First-principles data

compound, space group, theory, result
Cs3CoBr5, I4/mcm, HSE06, calculated minimum vertical gap between the valence and conduction bands 4.08 eV
HfZrCu₂Ge₄, P4mm, r2SCAN, average Bader charge of Hf 1.57 e; average Bader charge of Zr 1.53 e; average Bader charge of Cu -0.17 e; average Bader charge of Ge -0.69 e
Ba₃AuGa, C2/m, r2SCAN, E_f -0.47 eV atom⁻¹
La₈RuRhPt₂, P2/m, r2SCAN, worst-axis resistivity scaling figure of merit ρ_0 × λ 37.4 ×10⁻¹⁶ Ω m²
CuFeI₄, I4̄, r²SCAN+U+rVV10, E_hull 56 meV atom⁻¹; crystal density 4.96 g/cm^3; formation energy E_f calculated with spin–orbit coupling (SOC) -0.234 eV atom⁻¹
RbLuBeS₃, Cmcm, r2SCAN, hole effective mass along the a axis 0.31 m₀; c-axis hole effective mass 3.5 m₀; hole effective mass along the b axis 8.2 m₀
Ce₇FeBr₁₂, R3̄, r²SCAN+rVV10, c-axis hole effective mass 2.0 m₀
Sc₂Mn₂Zn₁₅, R3̄m, r2SCAN, size of the Mn NMR quadrupolar coupling C_Q 3.38 MHz; highest zero-field quadrupole resonance frequency of the Mn nuclei 1.01 MHz
Pd₃RhTe₆, R3, r2SCAN, R at λ = 450 nm 59 %; R at λ = 550 nm 59 %; R at λ = 633 nm 56 %; R at λ = 650 nm 56 %
TaVSn, I4mm, r2SCAN, shortest Ta–V distance 2.73 Å; shortest Ta–Sn distance 2.85 Å
Cs2AgYCl6, Fm-3m, r²SCAN+rVV10, shortest Y–Cl distance 2.62 Å; shortest Ag–Cl distance 2.70 Å; shortest Cs–Cl distance 3.76 Å
TlAg2YBr6, R3, HSE06, calculated band gap 3.55 eV
CeBi₂MnO₆, R3, r²SCAN+U shifted to the HSE06 gap, real part of the refractive index at 589 nm with the electric field perpendicular to c 2.46; index of refraction for c-polarized light (589 nm) 2.44
V₂PtGe, P4/mmm, r2SCAN, ⟨V_Bader⟩(V) 10.7 Å3; ⟨V_Bader⟩(Pt) 20.5 Å3; ⟨V_Bader⟩(Ge) 15.5 Å3
La2Ag4InGa3, P-4m2, r2SCAN, worst-axis resistivity scaling figure of merit ρ_0 × λ 17.3 ×10⁻¹⁶ Ω m²
Zr2Ni2InSb, Pm, r2SCAN, 4d orbital population per Zr atom (occupied states) 3.1; centroid of the occupied Zr 4d PDOS (E_VBM = 0) -2.07 eV; 3d orbital population per Ni atom (occupied states) 8.8; centroid of the occupied Ni 3d PDOS (E_VBM = 0) -2.13 eV; 5s orbital population per In atom (occupied states) 1.2; centroid of the occupied In 5s PDOS (E_VBM = 0) -5.82 eV
ScZrGa₄, Imm2, r2SCAN, average Bader charge of Sc 1.45 e; average Bader charge of Zr 1.27 e; average Bader charge of Ga -0.68 e
Rh₄CuAl₃, R3̄m, r2SCAN, worst-axis resistivity scaling figure of merit ρ_0 × λ 14.5 ×10⁻¹⁶ Ω m²
V₈Os, I4/mmm, r2SCAN, ⟨V_Bader⟩(V) 12.3 Å3; ⟨V_Bader⟩(Os) 20.8 Å3
RbAmGeS₄, P2₁, r²SCAN+rVV10, local magnetic moment on Am 5.88 μ_B
RbH₂PO₄·H₂O, P2₁/c, r2SCAN, elastic modulus c11 28.6 GPa; elastic modulus c12 14.3 GPa; elastic modulus c13 14.3 GPa; elastic modulus c22 49.4 GPa; elastic modulus c23 4.3 GPa; elastic modulus c33 45.0 GPa
Cs₃Sr₂I₂Cl₅, I4/mmm, HSE06, calculated band gap 5.26 eV
Y₂FeZn, P4/mmm, r2SCAN, 4d-projected local density of states at the Fermi level per eV per yttrium atom 0.82; 3d-projected local density of states at the Fermi level per eV per iron atom 1.37; 3d-projected local density of states at the Fermi level per eV per zinc atom 0.014
K4Ce3S8, R-3m, r²SCAN+rVV10 shifted to the HSE06 gap, n(0) 2.22; ion-clamped dielectric constant 4.92; refractive index n (λ = 589 nm) 2.53; static electronic birefringence 0.227; Δn at 589 nm 0.434; photon energy at which the direct absorption coefficient reaches 1 μm⁻¹ 2.25 eV